Computed values

Compound; System; Method; Remark; Binding energy (positive if bound) relative to interstitial H 7.3 Å into the bixbyite In2O3 (Fermi level at the VBM of bixbyite In2O3) [eV]; Binding energy (positive if bound) relative to interstitial H 7.3 Å into the bixbyite In2O3 (Fermi level at mid-gap of bixbyite In2O3) [eV]; Binding energy (positive if bound) relative to interstitial H 7.3 Å into the bixbyite In2O3 (Fermi level at the CBM of bixbyite In2O3) [eV]
germanium in place of indium plus added hydrogen close to where amorphous Al2O3 meets the (001) surface of bixbyite-phase In2O3; 3.7 Å deep in bixbyite-phase In2O3, relative to interface 1; HSE06 hybrid DFT; "one site in one model; not checked against measurements"; -0.32; -0.32; -0.32